Computed values

formula; space group; method; result
Mo2N; No. 194; r²SCAN; "interband imaginary permittivity ε″ at 3 eV 26; interband imaginary permittivity ε″ at 5 eV 19"
PdYZn4; No. 216; r²SCAN; "interband imaginary permittivity ε″ at 0.5 eV 48; interband imaginary permittivity ε″ at 0.75 eV 15; interband imaginary permittivity ε″ at 1 eV 20; interband imaginary permittivity ε″ at 1.25 eV 28; interband imaginary permittivity ε″ at 1.5 eV 30; interband imaginary permittivity ε″ at 2 eV 40"